Calculated properties

r2SCAN run on orthorhombic BaCuO3Sr [Imm2] finished: distance to the convex hull = 27 meV per atom, E_coh = 4.93 eV atom⁻¹, crystallographic density D_x = 5.89 g cm⁻³